RPBE run on interfacial O in the Al(111)/Ti-TiN(111) coincidence interface (Ti-terminated TiN), interfacial solute density of one atom per 0.90 nm², 13:12 surface cells in coincidence at 16.1°, TiN side strained by -1.7% and -1.7% (remark: not checked against measurements; an idealized interface, with no sites tried inside the TiN) finished: min E_seg vs. interstitial solute in bulk Al (E_seg < 0: segregation favored) = -0.42 eV